Computed values

crystal & system & functional & remark & result \\
\hline
an isolated pair of neutral Ru and Bi atoms & lowest electronic state found, spin-unrestricted & scalar-relativistic r2SCAN & - & net number of unpaired electrons at 0.9 Å 3; net number of unpaired electrons at 1 Å 3; net number of unpaired electrons at 1.1 Å 3; net number of unpaired electrons at 1.2 Å 3; net number of unpaired electrons at 1.3 Å 3; net number of unpaired electrons at 1.4 Å 1 \\
F–K pair (neutral atoms, isolated) & unrestricted formalism, lowest electronic state obtained & scalar-relativistic MP2 & unlike r2SCAN's & net number of unpaired electrons at 0.125 Å 2; net number of unpaired electrons at 0.15 Å 2; net number of unpaired electrons at 0.2 Å 2; net number of unpaired electrons at 0.25 Å 2; net number of unpaired electrons at 0.3 Å 2; net number of unpaired electrons at 0.35 Å 2 \\
Ti–Os pair (neutral atoms, isolated) & unrestricted formalism, lowest electronic state obtained & scalar-relativistic r2SCAN & - & net number of unpaired electrons at 0.3 Å 4; net number of unpaired electrons at 0.35 Å 4; net number of unpaired electrons at 0.4 Å 2; net number of unpaired electrons at 0.45 Å 2; net number of unpaired electrons at 0.5 Å 2; net number of unpaired electrons at 0.6 Å 2 \\
an isolated pair of neutral H and C atoms & lowest electronic state found, spin-unrestricted & scalar-relativistic ωB97M-V & unlike r2SCAN's & net number of unpaired electrons at 0.5 Å 1; net number of unpaired electrons at 0.6 Å 1; net number of unpaired electrons at 0.7 Å 1; net number of unpaired electrons at 0.8 Å 1 \\
Mg–Ir pair (neutral atoms, isolated) & unrestricted formalism, lowest electronic state obtained & scalar-relativistic r2SCAN & spin-contaminated, so the true ground state's may differ & net number of unpaired electrons at 0.7 Å 1; net number of unpaired electrons at 0.8 Å 1; net number of unpaired electrons at 2 Å 1 \\
Mn–Cs pair (neutral atoms, isolated) & unrestricted formalism, lowest electronic state obtained & scalar-relativistic r2SCAN & spin-contaminated, so the true ground state's may differ & net number of unpaired electrons at 2.8 Å 4; net number of unpaired electrons at 3 Å 4; net number of unpaired electrons at 3.25 Å 4 \\
Se–Lu pair (neutral atoms, isolated) & unrestricted formalism, lowest electronic state obtained & scalar-relativistic r2SCAN & spin-contaminated, so the true ground state's may differ & net number of unpaired electrons at 1.3 Å 1 \\
an isolated pair of neutral N and Ca atoms & lowest electronic state found, spin-unrestricted & scalar-relativistic r2SCAN & - & net number of unpaired electrons at 0.9 Å 1; net number of unpaired electrons at 1 Å 1; net number of unpaired electrons at 1.1 Å 1; net number of unpaired electrons at 1.2 Å 1; net number of unpaired electrons at 1.3 Å 1; net number of unpaired electrons at 1.4 Å 1 \\
Zn–Pd pair (neutral atoms, isolated) & unrestricted formalism, lowest electronic state obtained & scalar-relativistic r2SCAN & - & net number of unpaired electrons at 0.35 Å 2; net number of unpaired electrons at 0.4 Å 2; net number of unpaired electrons at 0.45 Å 2; net number of unpaired electrons at 0.5 Å 0.00; net number of unpaired electrons at 0.6 Å 0.00; net number of unpaired electrons at 0.7 Å 0.00 \\
Ar–La pair (neutral atoms, isolated) & unrestricted formalism, lowest electronic state obtained & scalar-relativistic MP2 & unlike r2SCAN's & net number of unpaired electrons at 1.2 Å 3; net number of unpaired electrons at 3 Å 1; net number of unpaired electrons at 3.25 Å 1; net number of unpaired electrons at 3.5 Å 1 \\
O–Hf pair (neutral atoms, isolated) & unrestricted formalism, lowest electronic state obtained & scalar-relativistic r2SCAN & spin-contaminated, so the true ground state's may differ & net number of unpaired electrons at 0.6 Å 0.00; net number of unpaired electrons at 0.7 Å 0.00; net number of unpaired electrons at 0.8 Å 0.00; net number of unpaired electrons at 1.1 Å 0.00; net number of unpaired electrons at 1.2 Å 0.00; net number of unpaired electrons at 1.3 Å 0.00 \\
an isolated pair of neutral Ti and Mo atoms & lowest electronic state found, spin-unrestricted & scalar-relativistic r2SCAN & spin-contaminated, so the true ground state's may differ & net number of unpaired electrons at 1.8 Å 2; net number of unpaired electrons at 2 Å 2 \\
He–Ba pair (neutral atoms, isolated) & unrestricted formalism, lowest electronic state obtained & scalar-relativistic r2SCAN & - & net number of unpaired electrons at 0.4 Å 0.00; net number of unpaired electrons at 0.45 Å 0.00; net number of unpaired electrons at 0.7 Å 2; net number of unpaired electrons at 0.8 Å 2; net number of unpaired electrons at 0.9 Å 2; net number of unpaired electrons at 1 Å 2 \\
an isolated pair of neutral Tc and Sb atoms & lowest electronic state found, spin-unrestricted & scalar-relativistic r2SCAN & - & net number of unpaired electrons at 0.8 Å 0.00; net number of unpaired electrons at 0.9 Å 0.00; net number of unpaired electrons at 1 Å 2; net number of unpaired electrons at 1.1 Å 2; net number of unpaired electrons at 1.2 Å 2; net number of unpaired electrons at 1.3 Å 0.00 \\
K–La pair (neutral atoms, isolated) & unrestricted formalism, lowest electronic state obtained & scalar-relativistic r2SCAN & - & net number of unpaired electrons at 0.8 Å 2; net number of unpaired electrons at 0.9 Å 2; net number of unpaired electrons at 1 Å 2; net number of unpaired electrons at 1.1 Å 4; net number of unpaired electrons at 1.2 Å 4; net number of unpaired electrons at 1.3 Å 4 \\
Ag–Re pair (neutral atoms, isolated) & unrestricted formalism, lowest electronic state obtained & scalar-relativistic Hartree-Fock & unlike r2SCAN's & net number of unpaired electrons at 0.7 Å 4; net number of unpaired electrons at 0.8 Å 4 \\
Sr–Ag pair (neutral atoms, isolated) & unrestricted formalism, lowest electronic state obtained & scalar-relativistic r2SCAN & - & net number of unpaired electrons at 1.4 Å 1; net number of unpaired electrons at 1.5 Å 1; net number of unpaired electrons at 1.6 Å 1; net number of unpaired electrons at 1.8 Å 1; net number of unpaired electrons at 2 Å 1; net number of unpaired electrons at 2.2 Å 1 \\
O–Mg pair (neutral atoms, isolated) & unrestricted formalism, lowest electronic state obtained & scalar-relativistic CCSD(T) & unlike r2SCAN's & net number of unpaired electrons at 0.125 Å 2 \\
Rb–I pair (neutral atoms, isolated) & unrestricted formalism, lowest electronic state obtained & scalar-relativistic r2SCAN & - & net number of unpaired electrons at 2.2 Å 0.00; net number of unpaired electrons at 2.4 Å 0.00; net number of unpaired electrons at 2.6 Å 0.00 \\
Cl–Sn pair (neutral atoms, isolated) & unrestricted formalism, lowest electronic state obtained & scalar-relativistic r2SCAN & - & net number of unpaired electrons at 0.6 Å 1; net number of unpaired electrons at 0.7 Å 1; net number of unpaired electrons at 0.8 Å 1; net number of unpaired electrons at 0.9 Å 1; net number of unpaired electrons at 1 Å 1; net number of unpaired electrons at 1.1 Å 1 \\
an isolated pair of neutral Na and S atoms & lowest electronic state found, spin-unrestricted & scalar-relativistic LDA & unlike r2SCAN's & net number of unpaired electrons at 0.2 Å 3 \\
He–Mg pair (neutral atoms, isolated) & unrestricted formalism, lowest electronic state obtained & scalar-relativistic ωB97M-V & unlike r2SCAN's & net number of unpaired electrons at 0.1 Å 0.00; net number of unpaired electrons at 0.125 Å 0.00; net number of unpaired electrons at 0.15 Å 0.00; net number of unpaired electrons at 0.2 Å 0.00; net number of unpaired electrons at 0.4 Å 0.00; net number of unpaired electrons at 0.45 Å 0.00 \\
Mg–Mn pair (neutral atoms, isolated) & unrestricted formalism, lowest electronic state obtained & scalar-relativistic r2SCAN & - & net number of unpaired electrons at 1.2 Å 3; net number of unpaired electrons at 1.3 Å 3; net number of unpaired electrons at 1.8 Å 5; net number of unpaired electrons at 2.6 Å 5; net number of unpaired electrons at 2.8 Å 5; net number of unpaired electrons at 3 Å 5 \\
Ni–Sb pair (neutral atoms, isolated) & unrestricted formalism, lowest electronic state obtained & scalar-relativistic r2SCAN & - & net number of unpaired electrons at 0.3 Å 1; net number of unpaired electrons at 0.35 Å 1; net number of unpaired electrons at 0.4 Å 1; net number of unpaired electrons at 0.45 Å 1; net number of unpaired electrons at 0.5 Å 1; net number of unpaired electrons at 0.6 Å 1 \\